{"formula": "slab model of the monoclinic ZrO2 (111) surface (P21/c, free-standing, 5 cation layers)", "case": "H2O uptake: 4 per 49 Å² per face", "xc": "LDA on r²SCAN+rVV10 geometries", "remark": "the same calculation in r2SCAN+rVV10 missed its lab check", "surface energy (mean of both faces, relative to the crystal and free H2O at 0 K) [J/m2]": -0.51, "energy change from the bare film (per H2O taken up, negative if favorable) [eV]": -1.565}
{"formula": "free-standing (112) slab of tetragonal (P42/nmc) Hf0.5Zr0.5O2 with 8 cation layers", "case": "indexed on a 3.6 × 3.6 × 5.2 Å cell, Hf and Zr in alternate planes, with 1 × (3 O replaced by 2 N) on each face per 37 Å² cell", "xc": "one-shot HSE06 on r²SCAN+rVV10 orbitals and geometries", "remark": "not checked against measurements; it may have no barrier to the lower form; only metastable", "surface energy (mean of both faces, relative to the crystal and free NH3 and H2O at 0 K) [J/m2]": 3.31, "energy relative to the bulk monoclinic (P21/c) phase and free NH3 and H2O at 0 K [meV per cation]": 1072.6}
{"formula": "a free-standing (100) film of 8 cation layers cut from rock salt (Fm-3m) MgO", "case": "2×2 cell, with 1 × (3 O replaced by 2 N) on each face per 35 Å² cell", "xc": "one-shot HSE06 on r²SCAN+rVV10 orbitals and geometries", "remark": "not checked against measurements", "surface energy (mean of both faces, relative to the crystal and free NH3 and H2O at 0 K) [J/m2]": 4.96, "energy relative to the bulk rock salt (Fm-3m) phase and free NH3 and H2O at 0 K [meV per cation]": 678.9, "energy change from the bare film (per 3 O replaced by 2 N, taking up NH3 and giving off H2O, negative if favorable) [eV]": 8.718, "change in ionisation energy from the bare film (from the bulk band edge, mean of both faces) [eV]": 1.15}
{"formula": "a free-standing (001) film of 4 cation layers cut from monoclinic (P21/c) HfO2", "case": "with 2 H2O taken up on each face per 26 Å² cell", "xc": "PBEsol on r²SCAN+rVV10 geometries", "remark": "the same calculation in r2SCAN+rVV10 missed its lab check", "surface energy (mean of both faces, relative to the crystal and free H2O at 0 K) [J/m2]": -0.14, "energy change from the bare film (per H2O taken up, negative if favorable) [eV]": -1.495}
{"formula": "Pb", "sg": "Fm-3m", "case": "(223) surface, unreconstructed, vicinal to (111)", "xc": "RPBE on rescaled PBEsol geometries", "remark": "not checked against measurements", "surface energy [J/m2]": 0.23, "measured": "Pb (Fm-3m): mean surface energy = 0.56 J/m² (generally measured just below melting point)"}
{"formula": "a free-standing (100) film of 6 cation layers cut from cubic (fluorite, Fm-3m) CeO2", "case": "with 4 H2O taken up on each face per 29 Å² cell", "xc": "LDA on r²SCAN+rVV10 geometries", "remark": "the same calculation in r2SCAN+rVV10 missed its lab check", "surface energy (mean of both faces, relative to the crystal and free H2O at 0 K) [J/m2]": -1.41, "energy change from the bare film (per H2O taken up, negative if favorable) [eV]": -1.527}
{"formula": "scandium trialuminide (112) surface", "case": "L12 structure, unreconstructed, vicinal to (111), second lowest-energy edge termination in PBEsol at midway chemical potentials, whose least coordinated atom is Al with 7 neighbours, with 0.33 fewer Sc atoms per period than the crystal and its terraces would have", "xc": "RPBE on rescaled PBEsol geometries", "remark": "not checked against measurements", "surface energy (chemical potentials midway between the pure elements' limits) [J/m2]": 1.38}
{"formula": "ruthenium aluminide (210) surface", "sg": "Pm-3m", "case": "outer planes as cut: Ru/Al/Ru/Al at depths of 0.0/0.7/1.3/2.0 Å", "xc": "rev-vdW-DF2", "remark": "not checked against measurements", "surface energy (at mid-range chemical potentials) [J/m2]": 3.21, "surface energy (Al-poor limit) [J/m2]": 3.13, "surface energy (Al-rich limit) [J/m2]": 3.30}
{"formula": "Al5W (10-11) surface", "sg": "P6_322", "case": "outer planes as cut: Al/Al/Al/Al at depths of 0.0/0.3/0.6/0.9 Å, number 1 by rising energy of 2 such terminations, which differ deeper down", "xc": "rev-vdW-DF2", "remark": "not checked against measurements", "surface energy (at mid-range chemical potentials) [J/m2]": 1.58, "surface energy (Al-poor limit) [J/m2]": 1.63, "surface energy (Al-rich limit) [J/m2]": 1.52}
{"formula": "freestanding rutile-type TiO2 (P42/mnm) nanosheet with (001) faces and a thickness of 10 cation layers", "case": "2×2 slab, 4 NH replacing as many O per surface per 84 Å² cell", "xc": "r²SCAN+rVV10", "remark": "not checked against measurements", "surface energy (mean of both faces, relative to the crystal and free NH3 and H2O at 0 K) [J/m2]": 2.49, "energy change from the bare film (per O replaced by NH, taking up NH3 and giving off H2O, negative if favorable) [eV]": 1.072}
{"formula": "isolated Al2O3(100) slab of 6 cation layers built from the θ phase (C2/m)", "case": "Miller indices referred to a 11.8 × 2.9 × 5.6 Å cell, under +2% biaxial strain, clean surfaces", "xc": "PBEsol on r²SCAN+rVV10 geometries", "remark": "not checked against measurements", "surface energy (mean of both faces, relative to the equally strained crystal) [J/m2]": 0.81, "energy relative to the bulk α (corundum, R-3c) phase without strain [meV per cation]": 246.1, "energy of the equally strained crystal that it was cut from relative to the bulk α (corundum, R-3c) phase without strain [meV per cation]": 102.4, "magnitude of the difference between its faces' vacuum levels [eV]": 0.00}
{"formula": "dinickel silicide (102) surface", "sg": "Pnma", "case": "outer planes as cut: Ni2/Ni2/Ni/Ni at depths of 0.0/0.3/0.8/1.2 Å, axes: 5.0 × 3.7 × 7.0 Å", "xc": "rev-vdW-DF2", "remark": "not checked against measurements", "surface energy (at mid-range chemical potentials) [J/m2]": 2.54, "surface energy (Si-poor limit) [J/m2]": 2.39, "surface energy (Si-rich limit) [J/m2]": 2.69}
{"formula": "AlPd (201) surface", "sg": "P2_13", "case": "outer planes as cut: Al/Al/Al/Al at depths of 0.0/0.3/0.7/1.0 Å", "xc": "r²SCAN+rVV10//rev-vdW-DF2", "remark": "not checked against measurements", "surface energy (at mid-range chemical potentials) [J/m2]": 2.09}